DFT results

r2SCAN meta-GGA predicts that a neutral Ca vacancy defect in Pd<sub>4</sub>HoCa<sub>3</sub> in P4/mmm, No. 123 (remark: 4f moments left out) has a ΔM<sub>tot</sub> per vacancy of 0.00 Bohr magnetons.

r2SCAN meta-GGA gives a neutral K vacancy defect in In<sub>4</sub>Au<sub>3</sub>K in Pnma, No. 62 a ΔM<sub>tot</sub> per vacancy of 0.00 Bohr magnetons.

r2SCAN meta-GGA gives a neutral Ca vacancy defect in HfCa<sub>2</sub>O<sub>4</sub> in Pbam, No. 55 (remark: unsure) a ΔM<sub>tot</sub> per vacancy of 0.00 Bohr magnetons.

r2SCAN+U gives a neutral O vacancy defect in NiZnP<sub>2</sub>O<sub>7</sub> in P2<sub>1</sub>/c, No. 14 a ΔM<sub>tot</sub> per vacancy of 0.00 Bohr magnetons.

r2SCAN meta-GGA predicts that a neutral N vacancy defect in wurtzite-derived WZn<sub>3</sub>N<sub>4</sub> has a ΔM<sub>tot</sub> per vacancy of 1 Bohr magnetons.

r2SCAN meta-GGA gives a neutral O vacancy defect in BeNa<sub>2</sub>SiO<sub>4</sub> in Pca2<sub>1</sub>, No. 29 a ΔM<sub>tot</sub> per vacancy of 0.00 Bohr magnetons.

r2SCAN+rVV10 predicts that a neutral Te vacancy defect in ZnMg<sub>3</sub>Te<sub>4</sub> in I-42m, No. 121 has a ΔM<sub>tot</sub> per vacancy of 0.00 Bohr magnetons.

r2SCAN meta-GGA predicts that a neutral O vacancy defect in hexagonal gadolinium indate has a ΔM<sub>tot</sub> per vacancy of 0.00 Bohr magnetons.

r2SCAN meta-GGA gives a neutral Al vacancy defect in Al<sub>4</sub>Ag<sub>8</sub>Sr in I4/mmm, No. 139 a ΔM<sub>tot</sub> per vacancy of 0.00 Bohr magnetons.

r2SCAN meta-GGA gives a neutral Rh vacancy in AcRh3Sn2 in P6/mmm a ΔM<sub>tot</sub> per vacancy of 0.00 Bohr magnetons.

r2SCAN meta-GGA predicts that a neutral N vacancy defect in zinc titanium nitride in R-3m, No. 166 has a ΔM<sub>tot</sub> per vacancy of 0.00 Bohr magnetons.

r2SCAN+rVV10 gives a neutral Sb vacancy in CuSbS3 in R-3 a ΔM<sub>tot</sub> per vacancy of 1 Bohr magnetons.

r2SCAN+U gives a neutral O vacancy defect in V<sub>5</sub>Li<sub>4</sub>O<sub>10</sub> in P-1, No. 2 a ΔM<sub>tot</sub> per vacancy of 2 Bohr magnetons.

r2SCAN meta-GGA gives a neutral O vacancy defect in Hf<sub>2</sub>Sr<sub>3</sub>O<sub>7</sub> in Ccce, No. 68 a ΔM<sub>tot</sub> per vacancy of 0.00 Bohr magnetons.

r2SCAN meta-GGA gives a neutral O vacancy in Ba2YNbO6 in Fm-3m a ΔM<sub>tot</sub> per vacancy of 0.00 Bohr magnetons.

r2SCAN+rVV10 gives a neutral Te vacancy defect in TaAgCs<sub>2</sub>Te<sub>4</sub> in Fddd, No. 70 a ΔM<sub>tot</sub> per vacancy of 0.00 Bohr magnetons.